Calculated properties

crystal  system  functional  remark  Bader charge on Ag for defect charge state q = -3 [e]  Bader charge on Ag for defect charge state q = -4 [e]
alpha-BeO  Ag_i defect  DFT-r2SCAN  this charge state isn't settled; may be far off, from a poor partition  -0.75  -1.02